Compound & Theory & Remark & Result \\
\hline
P213 PdGa(100) on P6/mmm YGa2(0001) & r2SCAN+rVV10 & - & work of separation W$_{sep}$ 2.81 J/m²; minimum atom–atom distance between film and substrate 2.69 Å; ΔΦ (film relative to the substrate) 0.90 eV \\
Sr(111) on Ta2O5(100) (B-type pentoxide structure) & r2SCAN+rVV10 & this method failed its lab check & work of separation W$_{sep}$ 1.61 J/m²; adhesion work (no more than twice the surface energy of the metal) 0.86 J/m²; Young contact angle θ$_{Y}$ 0 ° \\
WSi$_{2}$ (110)/SrMg$_{2}$As$_{2}$ (0001) interface & r2SCAN+rVV10 & this method failed a lab check: work of separation & work of separation W$_{sep}$ 1.54 J/m² \\
Cu$_{6}$Sn$_{5}$ (001)/HoTl (110) interface & r2SCAN+rVV10 & - & work of separation W$_{sep}$ 2.14 J/m²; minimum atom–atom distance between film and substrate 2.61 Å; ΔΦ (film relative to the substrate) 0.64 eV \\
Fe (110)/YSi (010) interface & r2SCAN+rVV10 & - & work of separation W$_{sep}$ 2.69 J/m²; minimum atom–atom distance between film and substrate 2.39 Å; ΔΦ (film relative to the substrate) 2.67 eV \\
NbO$_{2}$ (101)/Si$_{2}$CN$_{4}$ (100) interface & r2SCAN+rVV10 & - & work of separation W$_{sep}$ 1.46 J/m²; minimum atom–atom distance between film and substrate 1.66 Å; interfacial dipole energy -1.88 eV \\
AgMg(110) on Nb-ended NbB2(0001) (aluminium diboride structure) & r2SCAN+rVV10 & - & work of separation W$_{sep}$ 3.09 J/m²; adhesion work (no more than twice the surface energy of the metal) 2.18 J/m²; Young contact angle θ$_{Y}$ 0 °; interfacial distance 2.45 Å \\
R-3m KSmS2(10-11) on R-3c CaCO3(10-14) & r2SCAN+rVV10 & - & work of separation W$_{sep}$ 0.51 J/m²; minimum atom–atom distance between film and substrate 2.40 Å; interfacial dipole energy -0.43 eV \\
TaC (100)/Hf$_{5}$Al$_{3}$N (10$\bar{1}$0) interface & r2SCAN+rVV10 & - & work of separation W$_{sep}$ 2.63 J/m²; minimum atom–atom distance between film and substrate 2.05 Å; ΔΦ (film relative to the substrate) -1.00 eV \\
I-42d AgGaTe2(110) on F-43m GaSb(110) & r2SCAN+rVV10 & - & ideal work of separation 1.00 J/m²; d$_{min}$ across the interface 2.64 Å; dipole at the interface 0.08 eV \\
CaTi$_{2}$O$_{4}$ (001)/Ca$_{5}$P$_{3}$O$_{12}$F (10$\bar{1}$1) interface & r2SCAN+rVV10 & this method failed a lab check: work of separation & work of separation W$_{sep}$ 1.02 J/m² \\
InGaO$_{3}$ (0001)/CeO$_{2}$ (111) interface & r2SCAN+rVV10 & - & work of separation W$_{sep}$ 1.27 J/m²; minimum atom–atom distance between film and substrate 1.87 Å; interfacial dipole energy 0.36 eV \\